DFT (PBEsol) gives RhAuCuZn (space group No. 47) a formation energy of -0.18 eV/atom.
DFT (PBEsol) gives Pb4Cd2Se3S3 (space group No. 5) (remark: doubtful: it relaxed to a cell whose proportions differ from the given one's by over 8%) a formation energy of -0.52 eV/atom.
HSE06 hybrid DFT gives Y2Cu2GeSn (space group No. 156) a formation energy of -0.74 eV/atom.
DFT (PBEsol) predicts that Ti4CO (space group P2/m) has a formation energy of -1.31 eV/atom.